First-principles data

| Crystal | Space group | Case | Theory | Remark | Result |
|---|---|---|---|---|---|
| W-Pt compound WPt8 | I4/mmm | Ag dopant on a Pt site (Ag_Pt) (next to 10 Pt and 2 W), 1 in every 24 substituted | r²SCAN+SOC | - | D(E) averaged from about 0.4 eV below to about 0.4 eV above EF 0.724 states/eV per atom |
| Co-Ni-Zn compound CoNi2Zn | I4/mmm | neutral Zn on the Ni site (Zn_Ni), calculated in a cell of 32 atoms | PBEsol | - | D(E) averaged from about 0.4 eV below to about 0.4 eV above EF 1.103 states/eV per atom; spin polarisation in the vicinity of the Fermi level -57.70 %; net spin magnetization integrated over the cell 17.37 Bohr magnetons; largest atomic spin magnetic moment 1.497 Bohr magnetons |
| europium iridium silicide (EuIr2Si2) | I4/mmm | - | PBEsol+SOC | - | D(E) averaged from about 0.2 eV below to about 0.2 eV above EF 1.045 states/eV per atom; largest atomic spin magnetic moment 6.363 Bohr magnetons; magnitude of the largest atomic orbital magnetic moment 0.510 Bohr magnetons |
| scandium indium telluride (ScInTe3) | Cc | Lu dopant on a Sc site (Lu_Sc), 1 in every 6 substituted | HSE06 | - | calculated largest gap near EF 1.176 eV; calculated energy gap between occupied and unoccupied states 1.176 eV |
| L12 Pt3In | Pm-3m | Fe substituting for In, 1 in 8 | HSE06 | doubtful | energy of substitution 0.22 eV |
| Mn-Fe-Co compound Mn2FeCo | R3m | (11-20)-oriented surface, d_slab = 6.1 Å | PBEsol | doubtful | surface energy 3.16 J/m2 |
| In2Al4N3P3 | P3m1 | neutral Al vacancy defect (Vac_Al) (site 3 of 4), calculated in a cell of 48 atoms | r²SCAN+D3(BJ)-ATM | doubtful | net spin magnetization integrated over the cell 0.333 Bohr magnetons; largest atomic spin magnetic moment 0.038 Bohr magnetons |
| CaRhAl5 | P4/mmm | Pb substituting for Al (12-fold site), 1 in 20 | SOGGA11 | - | energy of substitution -0.11 eV |
| cesium rubidium magnesium bromide (CsRb2MgBr5) | Immm | - | MACE-MPA-0 (machine-learned potential) | - | ΔHf -1.82 eV atom⁻¹ |
| Ti2W | P21/m | (010) surface, 11.2 Å film | PBEsol | - | surface energy 2.28 J/m2 |
| MoPt2Se5Te | Cm | - | HSE06 | - | calculated band-gap energy 0.49 eV |
| Fe-Co-Pd compound Fe2CoPd9 | P4/mmm | Zn dopant on a Co site (Zn_Co), 1 in every 4 substituted | vdW-DF2 | doubtful: it includes the strain energy of another functional's geometry | energy of substitution -1.20 eV |
| La-Rh-Sn compound La6RhSn2 | P-62m | (10-10)-oriented surface, d_slab = 14.7 Å | BLYP | - | work function φ 1.37 eV |
| Fe-Co-Ni compound FeCo3Ni8 | P-31m | (10-10)-oriented surface, d_slab = 7.4 Å | LDA | - | work function φ 4.34 eV |
| In6CN2 | P-1 | - | r2SCAN | - | D(E) averaged from about 0.4 eV below to about 0.4 eV above EF 0.216 states/eV per atom |
| indium aluminum arsenide (InAl3As4) | I2_12_12_1 | neutral As vacancy defect (Vac_As) (next to 4 Al), calculated in a cell of 32 atoms | r2SCAN | doubtful | net spin magnetization integrated over the cell 0.333 Bohr magnetons; largest atomic spin magnetic moment 0.054 Bohr magnetons |
| LiLaC2O6 | C2/c | neutral native O interstitial (O_i), calculated in a cell of 40 atoms | vdW-DF3-opt1 | - | calculated largest gap near EF 4.336 eV; calculated energy gap between occupied and unoccupied states 4.336 eV |
| Rh-Cu-Al compound RhCu2Al4 | Cmmm | Mn dopant on a Cu site (Mn_Cu), 1 in every 8 substituted | SOGGA | - | D(E) averaged from about 0.4 eV below to about 0.4 eV above EF 0.319 states/eV per atom |
| AsTe | C2/m | - | rVV10 | - | calculated band-gap energy 0.00 eV |
| Zr-Rh-Cu-Al compound Zr3RhCu2Al3 | P-62m | - | MACE-MPA-0 (machine-learned potential) | - | K0 113 GPa |
| Ta-Ti-Mo compound Ta2Ti2Mo5 | Fmm2 | - | PET-OMat-S (machine-learned potential) | - | shear sound speed (polycrystalline) 2.159 km s⁻¹; Debye temperature from elastic constants 285.9 K |
| scandium indium sulfide (ScInS2) | - | (11-20)-oriented slab, ~7 Å thick, indexed on the ordered crystal's axes, outermost S replaced by Se | PBEsol | - | ionization potential 4.75 eV |
| tungsten ruthenium selenide (W2RuSe4) | P-1 | P dopant on a Se site (P_Se) (site 3 of 4), 1 in every 16 substituted | MACE-MPA-0+D3(BJ) (machine-learned potential) | - | energy of substitution 0.85 eV |
| iridium germanide (IrGe2) | Fm-3m | Sb dopant on a Ge site (Sb_Ge), 1 in every 16 substituted | r2SCAN | - | lattice parameter a 5.953 Å; average distance from the impurity site to the 4 nearest atoms 2.640 Å; lattice volume change on a per-atom basis 1.808 % |
| magnesium hafnium titanium nitride (Mg3HfTi2N6) | C2/m | C dopant on a N site (C_N) (site 2 of 2), 1 in every 18 substituted | PBEsol | - | energy of substitution 3.89 eV |
| Ti3Co4Al | P4/mmm | Si substituting for Al, 1 in 4 | PBEsol+DMFT | - | largest long-lived d-shell local moment in the paramagnetic state 0.421 Bohr magnetons; largest instantaneous d-electron local moment 1.606 Bohr magnetons |
| barium niobium oxide (BaNb5O8) | P4/m | neutral native Nb interstitial (Nb_i), vs. pure elements, 28 atoms/cell | MACE-MPA-0 (machine-learned potential) | - | ΔEf 7.10 eV |
| cesium palladium hydride (Cs2PdH2) | I4/mmm | Sr dopant on a Cs site (Sr_Cs), 1 in every 10 substituted | PET-OMat-S (machine-learned potential) | - | energy of substitution -0.63 eV |
| Ta4Se3S3 | Pm | - | PET-OMat-S (machine-learned potential) | - | ΔHf -0.86 eV atom⁻¹ |
| K2HgSiTe4 | I-42m | In dopant on a Hg site (In_Hg), 1 in every 4 substituted | MACE-MPA-0 (machine-learned potential) | - | energy of substitution -0.61 eV |
| La2Ni2Ag | P4/mbm | (101) surface, 6.8 Å film | PBEsol | - | D(E) averaged from about 0.2 eV below to about 0.2 eV above EF 0.811 states/eV per atom |
| cesium telluride (Cs2Te3) | Immm | neutral Cs vacancy defect (Vac_Cs), calculated in a cell of 35 atoms | PBEsol | - | calculated largest gap near EF 0.604 eV; calculated energy gap between occupied and unoccupied states 0.000 eV |